Calculations on polar Pca2₁ Hf0.5Zr0.5O2 with anion-site N at 3.12% and charge-compensating O vacancies at 1.56% of the O sites ((111) film at +2% biaxial strain, one quasi-random Hf16Zr16O61N2 cell) with r²SCAN+rVV10 yield an effective coordination of Hf atoms of 6.6, an average first-shell bond length of Hf of 2.145 Å, an effective coordination of Zr atoms of 6.5, an average first-shell bond length of Zr of 2.152 Å, an effective coordination of O atoms of 3.4 and an average first-shell bond length of O of 2.149 Å.